With DD-PBE0 on HSE06 geometries, we obtain for a W_Hf-S_O pair in monoclinic hafnium oxide (charge +1, spin 1/2, on the O site with 4 Hf at a mean 2.20 Å, about C1 symmetry, nucleus: W with 6 O at 1.86 to 2.37 Å and 1 S at 2.27 Å, part of the defect and with the most spin) an integrated spin magnetization in the atom's Voronoi volume of 0.735 electrons.